Computed values

Compound  System  Method  Remark  Elastic constant C44 [GPa]  Elastic constant C55 [GPa]  Elastic constant C66 [GPa]
In-doped polar orthorhombic HfO2 (Pca2₁) with In on 6.25% of cation sites and charge-compensating vacancies on 1.56% of O sites  0 GPa, Hf30In2O63 quasirandom supercell, single configuration, single domain, 1-axis on the long axis, 3-axis on the polarization vector as defined from cubic fluorite  hybrid DFT (HSE06)  not checked against measurements  92  82  120